At the hybrid DFT (HSE06) level, hexagonal NbRuGe in P-6m2, no. 187 shows a Debye temperature from elastic wave velocities of 428.1 K.